Calculated properties

the dissociation of [Y(C3H2O4)(H2O)5]⁺ into [Y(C3H2O4)(OH)(H2O)4] and H⁺ in aqueous solution (ligand, in any protonation state: malonate) was studied in r2SCAN-D4/SMD//B3LYP-D4 with no outer waters and a literature proton hydration energy (remark: the same calculation in ωB97M-V/SMD missed its lab check; the method's mean absolute error on like measurements is 4.0 log units), where its ionisation constant pKa at 25 °C equals 9.6. Within rev-vdW-DF2, a PtSSe (Se-Pt-S from the bottom) on SnS2 bilayer midway between AbC AcB and AbC BaC stacking (site order bottom to top, uppercase = anion, coherently strained layers) (remark: not checked against measurements) is found to have a potential step (top vacuum minus bottom vacuum) of -724.0 mV.